Calculated properties

formula	symmetry	system	theory	remark	result
amorphous SiO2 with 4.1 OH per nm²	-	reaction [C4H9O3P]H* + MoOCl4 → [C4H9O3P]MoOCl3* + HCl at a full inhibitor layer of butylphosphonic acid (bound by BuPO3H2 + OH* → PC4H10O3* + H2O; 3.4 per nm²), 1.45 nm² cell	HSE06-D3(BJ)//r2SCAN+rVV10	not checked against measurements; an unconfirmed saddle; one patch of a glass that a learned potential made; the slab has a lower form	apparent barrier (transition state vs. separated reactants) 0.21 eV; activation energy from the adsorbed state 1.17 eV
a regular O atom near the interface of amorphous HfO2 on amorphous InGaZn4O7	-	3.1 Å into the amorphous HfO2 from interface 2, total charge +1, reaction: O-H → H on another O, sought towards the channel's middle	DFT-r2SCAN	one path at one site in one model; the products have a lower arrangement; only H's modes are counted, with one too many at the saddle; not checked against measurements	ΔE_ZPE‡ (forward, H) -0.080 eV; zero-point energy contribution to the forward reaction barrier for deuterium -0.057 eV; ΔE_ZPE,rev (H) -0.106 eV; ΔZPE of the reverse barrier with deuterium -0.075 eV; reaction ZPE change, products minus reactants, with ¹H 0.026 eV; reaction-energy shift from zero-point motion for ²H 0.018 eV
the gas-phase dissociative ionization e⁻ + CoMe(CO)3 → Co(CO)3⁺ + CH3 + 2 e⁻	-	-	PBE0-D3(BJ)//ωB97X-D3(BJ)	not checked against measurements; a ground state's spin is unsure	thermodynamic threshold energy at 0 K 8.77 eV
OH⁻-induced splitting of Si(GeH3)2F-GeH3 (SiGe model cluster) at its Si–Ge bond under aqueous conditions	-	3 further explicit waters, etchant at 1 mol/L, associative path	ωB97M-V/SMD//B3LYP-D4	this method missed its lab check; no saddle was found, so a constrained structure stands in for it	second-step (Si–Ge bond scission) transition-state electronic energy relative to the reactants at infinite separation -86.5 kJ/mol
clean (0001) surface of ruthenium	-	reaction MoCl5 → MoCl4* + Cl* at a full inhibitor layer of bis(dimethylamino)dimethylsilane (bound by SiMe2(NMe2)2 → SiC6H17N2* + ½ H2; 1.9 per nm²), less one molecule per cell,, 1.57 nm² cell	r2SCAN+rVV10	-	dTS(Mo–Cl), reacting atoms 3.05 Å; dTS(Cl–Ru), reacting atoms 2.44 Å
hydroxylated m-ZrO2(-111), bridging OH coverage 4.5 nm⁻²	-	reaction Zr(NMe2)4 → Zr(NMe2)3* + NMe2* (Zr(NMe2)4 = tetrakis(dimethylamido)zirconium) at a full inhibitor layer of (dimethylamino)trimethylsilane (bound by SiMe3(NMe2) + H* → SiC3H9* + C2H7N; 3.0 per nm²), less one molecule per cell,, 1.33 nm² cell	ωB97M-V//r2SCAN+rVV10	not checked against measurements; other bonds change too	ΔE_rxn (separated reactants → adsorbed products) -1.90 eV
an extra Cd atom in organosilicate glass (SiCOH) with two methyl groups to three Si	-	charge +1, Fermi level at mid-gap, mean over cells' lowest sites	DD-PBE0 on r2SCAN geometries	not checked against measurements; the glass is a bond-switching model	solution energy relative to an isolated Cd atom 0.62 eV
1T-HfS2	P-3m1	interstitial Ta, with chemical potentials relative to the elements of 0 eV for Ta	r2SCAN+rVV10 with HSE06 band edges	a lower state may be missing; not checked against measurements	energy of formation for net charge +3 with the electron chemical potential at the VBM -3.39 eV; energy of formation for net charge +2 with the electron chemical potential at the VBM -2.30 eV; energy of formation for net charge +1 with the electron chemical potential at the VBM -0.95 eV; energy of formation for net charge 0 with the electron chemical potential at the VBM 0.89 eV; midgap formation energy -0.61 eV
Si(nPr)(OMe)3 adsorbed on TiN(111), with a full layer of O in the places of the next N	-	coverage 0.68 per nm², intact	rev-vdW-DF2	not checked against measurements; an idealized termination; a bond of the surface opens	ΔE_ads (negative means binding) -1.42 eV
sinoite (N2OSi2)	-	O-on-N antisite defect, charge -2, spin 1/2, about C1 symmetry, nucleus: Si with 1 O at 1.71 Å and 2 N at 1.78 to 1.82 Å, 2.58 Å from the atom with the most spin	PBEsol on HSE06 geometries	this charge is never the stable one	integrated spin magnetization in the atom's Voronoi volume 0.183 electrons
reaction Ru(tmm)* → Ru* + tmm* on Ru/Si-terminated CsCl-type RuSi(110)	-	tmm: trimethylenemethane	RPBE//rev-vdW-DF2	this method puts whole depositions too far uphill	reaction energy with each species adsorbed separately 0.89 eV
N migration at Ir(111) (toward the bulk)	-	1.7 N atoms/nm², from its most stable site on the surface to that up to 2.15 Å deep	RPBE + harmonic transition-state theory on rescaled rev-vdW-DF2 geometries and vibrations	-	decimal logarithm of the rate constant k in reciprocal seconds at 200 °C -9.3; decimal logarithm of the rate constant k in reciprocal seconds at 300 °C -5.4; decimal logarithm of the rate constant k in reciprocal seconds at 400 °C -2.7
non-crystalline In–Ga–Zn oxide with [In]:[Ga]:[Zn] = 1:2:1	-	Zn atom (neighbours O at 1.99, 2.05, 2.06 and 2.08 Å; H at 1.60 Å; nearest metal Ga at 2.79 Å; 1.6 Å from the defect) at interstitial H (charge 0; as H on metal; nearest metals Zn at 1.6 Å, Ga at 2.6 Å, Zn at 3.2 Å, Ga at 3.4 Å and In at 3.4 Å)	DFT-r2SCAN	a learned potential made the glass; the structure isn't a minimum in HSE06; the isotropic part lacks core polarization; this form is never the stable one in HSE06	zinc-67 isotropic hyperfine constant -39.4 MHz; ⁶⁷Zn hyperfine coupling Axx (smallest-magnitude principal value) -16.8 MHz; intermediate-magnitude principal value of the ⁶⁷Zn hyperfine tensor -34.2 MHz; zinc-67 principal hyperfine parameter A of largest magnitude -67.1 MHz
the gas-phase oxygen transfer RhCl(CO) + N2O → RhOCl(CO) + N2	-	-	CCSD(T)//ωB97X-D3(BJ)	the same calculation in ωB97M-V missed its lab check on activation energies; its basis overbinds saddles with such heavy atoms, so the barrier is probably too low	activation enthalpy at 298 K relative to the separated reactants on the triplet surface 85.4 kJ/mol
clean (100) surface of silicon with p(2×2) ordering of buckled dimers	-	C atom (in C6H15O3Si; bonded to 2 H, O and C; one of 2 alike) of reacted Si(OEt)4 (split into C6H15O3Si (on Si) and C2H5O (on Si)), coverage 0.85 per nm²	PBEsol ΔSCF on r2SCAN+rVV10 geometries	its lab check passed, but had no case like this; other products may be lower; less sure, as electrons probably drifted into a level that the hole pulls down	C 1s binding energy (referenced to the vacuum level of the adsorbate-free surface, calibrated to one measured line) 292.76 eV
isolated neutral Tc–Tc diatomic system	-	lowest electronic state found, spin-unrestricted	scalar-relativistic Hartree-Fock	unlike r2SCAN's	2M_S at R = 0.4 Å 4; 2M_S at R = 0.45 Å 2; 2M_S at R = 0.8 Å 4; 2M_S at R = 1 Å 4; 2M_S at R = 1.1 Å 4; 2M_S at R = 1.6 Å 0.00